Calculated properties

## AgPd3Zn2Si4 (C2, No. 5)
PBEsol results
longitudinal speed of sound in a polycrystal: 5.074 km/s
transverse speed of sound in a polycrystal: 2.434 km/s
elastic Debye temperature: 322.2 K

## AuAl(0001) slab (P63/mcm, No. 193), 7.1 Å thick film
PBEsol results
work function: 4.68 eV

## Cu4InGaAl2S8 (Amm2)
PBEsol+D3(BJ) results
remark: doubtful: it includes the strain energy of another functional's geometry
energy of formation: -0.72 eV/atom

## Sc4ZrAg3 (P4/mmm, No. 123), neutral zirconium-site vacancy (V_Zr), 32-atom supercell, elemental reference states
PBEsol results
defect formation energy: 2.55 eV

## Sc2InSe(11-20) slab (R-3m, No. 166), 7.3 Å thick film
mBEEF results
density of states within about 0.2 eV of the Fermi level: 0.827 states/eV per atom

## WP2(100) slab (C2/m, No. 12), 11.1 Å thick film
r2SCAN results
work function: 4.77 eV

## KTlTe5 (Cm, No. 8), neutral interstitial tellurium (Te_i), 28-atom supercell
PBEsol results
remark: doubtful
density of states within about 0.4 eV of the Fermi level: 0.272 states/eV per atom

## Sc2BiSbSe6 (Cm, No. 8)
SevenNet-0+D3(BJ) (machine-learned potential) results
energy of formation: -1.02 eV/atom

## Sr3Ag3Zn7Ga (P-1), middle pair
PBEsol results
density of states within about 0.4 eV of the Fermi level: 0.443 states/eV per atom
interaction energy of the pair (negative for attraction): 0.020 eV

## AgAlSnSe4 (I-4, No. 82), arsenic at the selenium position (As_Se), 1-in-20 replacement
DD-RSH-CAM results
calculated widest gap near the Fermi level: 1.627 eV
calculated gap between filled and empty levels: 1.627 eV
net spin moment of the cell: 1 μB
largest spin moment on one atom: 0.420 μB
experiment: undoped AgAlSnSe4 (tetragonal): band gap = 1.85 eV

## In4Se3S (Pm), sheet, 1 layer
r2SCAN+rVV10 results
remark: doubtful: it includes the strain energy of another functional's geometry
energy of formation: -0.62 eV/atom

## NaAg2TlSe2(11-20) slab (P-3m1, No. 164), 8.9 Å thick film
HSE06 results
calculated band gap: 1.50 eV

## HfTiPd4Al2(11-20) slab (P-6m2, No. 187), 8.4 Å thick film
HSE06 results
calculated band gap: 0.00 eV

## Cr3GeC (Cmcm, No. 63), neutral carbon-on-germanium antisite (C_Ge), 30-atom supercell
PBEsol+DMFT results
largest lasting moment of a d shell in the paramagnet: 1.260 μB
largest instantaneous moment of a d shell: 2.309 μB

## Cd5S3Se2 (C2, No. 5), neutral selenium-on-sulfur antisite (Se_S) (site 1 of 2), 30-atom supercell, elemental reference states
WC results
remark: doubtful: it includes the strain energy of another functional's geometry
defect formation energy: 0.33 eV

## Cd5Zn5S8Se2 (Cm, No. 8), neutral selenium-site vacancy (V_Se) (site 1 of 2), 40-atom supercell, elemental reference states
r2SCAN results
defect formation energy: 3.01 eV